Compound; Space group; experiment; Functional; Result
Sc3PdC4; Immm, No. 71; -; r²SCAN; "density 5.11 g/cm³; energy above competing phases 73 meV/atom; cohesive energy 6.33 eV/atom; states at Fermi level 0.25 per eV per atom"
Zr5Sn3; P63/mcm, No. 193; -; r²SCAN; "density 7.40 g/cm³; energy above competing phases -29 meV/atom; cohesive energy 5.41 eV/atom; states at Fermi level 0.49 per eV per atom"
BaHgGe; P-6m2, No. 187; -; r²SCAN; "density 7.43 g/cm³; energy above competing phases 21 meV/atom; cohesive energy 2.73 eV/atom; states at Fermi level 0.31 per eV per atom"
LaZn5; P6/mmm, No. 191; -; r²SCAN; "density 7.22 g/cm³; states at Fermi level 0.35 per eV per atom"
Ge7Si5; P31m, No. 157; -; r²SCAN+rVV10; "density 4.20 g/cm³; energy above competing phases 26 meV/atom; cohesive energy 4.35 eV/atom"
ZrNBr; P4/mmm, No. 123; -; r²SCAN+rVV10; "density 4.79 g/cm³; energy above competing phases 1243 meV/atom; cohesive energy 4.79 eV/atom; states at Fermi level 0.27 per eV per atom"
CsCl-type YMg; -; -; r²SCAN; "density 3.39 g/cm³; energy above competing phases -25 meV/atom; cohesive energy 3.03 eV/atom; states at Fermi level 1.20 per eV per atom"
KSrGaH6; F-43m; -; r²SCAN+rVV10; "density 3.10 g/cm³; cohesive energy 2.52 eV/atom"
RbLiSn2O3; R-3c, No. 167; -; r²SCAN+rVV10; "density 4.65 g/cm³; energy above competing phases 48 meV/atom; cohesive energy 4.23 eV/atom"
Dy3CuSnSe7; P63, No. 173; density = 7.1505 g/cm³ (hexagonal, calculated from lattice parameters); r²SCAN; "density 6.97 g/cm³; energy above competing phases 32 meV/atom"
Lu2IrHg; Fm-3m, No. 225; -; r²SCAN; "density 14.80 g/cm³; energy above competing phases 80 meV/atom; cohesive energy 4.77 eV/atom; states at Fermi level 0.51 per eV per atom"
Na3TbCd2Pb2; Fmm2, No. 42; -; r²SCAN; "density 6.92 g/cm³; energy above competing phases 45 meV/atom; states at Fermi level 0.27 per eV per atom"
Ti2Mo3Si3; Fmm2, No. 42; -; r²SCAN+rVV10; "density 6.74 g/cm³; energy above competing phases 6 meV/atom; cohesive energy 5.92 eV/atom; states at Fermi level 0.60 per eV per atom"
NaPt2S3; R-3m; -; r²SCAN+rVV10; "density 7.02 g/cm³; energy above competing phases 11 meV/atom; cohesive energy 4.47 eV/atom"
CsScMo2O8; P-3m1; -; r²SCAN; "density 3.46 g/cm³; energy above competing phases -27 meV/atom; cohesive energy 5.82 eV/atom"
Bi2SeCl; R-3m, No. 166; -; r²SCAN+rVV10; "density 6.97 g/cm³; energy above competing phases 40 meV/atom; cohesive energy 2.85 eV/atom; states at Fermi level 0.11 per eV per atom"
Tl2MgS2; P-3m1, No. 164; -; r²SCAN; "density 6.43 g/cm³; energy above competing phases 30 meV/atom; cohesive energy 3.26 eV/atom"
vacancy-ordered double perovskite Cs2PdBr6; Fm-3m; -; r²SCAN+rVV10; "density 4.80 g/cm³; energy above competing phases -57 meV/atom; cohesive energy 2.85 eV/atom"
RbSmTe2; R-3m, No. 166; -; r²SCAN+rVV10; "density 5.34 g/cm³; energy above competing phases -149 meV/atom"
Li2CuCoO4; P2/m, No. 10; -; r²SCAN+U; "density 5.04 g/cm³; energy above competing phases 15 meV/atom"
Co2ZnB2; Cmmm, No. 65; -; r²SCAN+rVV10; "density 7.62 g/cm³; cohesive energy 5.01 eV/atom; states at Fermi level 0.381 per eV per atom"
LuYB4; P6/mmm; -; r²SCAN; "density 7.32 g/cm³; energy above competing phases 2 meV/atom; cohesive energy 6.23 eV/atom; states at Fermi level 0.27 per eV per atom"
CdSiP2; I-42d; density = 4 g/cm³ (chalcopyrite); r²SCAN; "density 3.96 g/cm³; energy above competing phases -114 meV/atom; cohesive energy 3.42 eV/atom"
TlZrN2; P63/mmc, No. 194; -; r²SCAN; "density 9.04 g/cm³; cohesive energy 4.86 eV/atom; states at Fermi level 0.444 per eV per atom"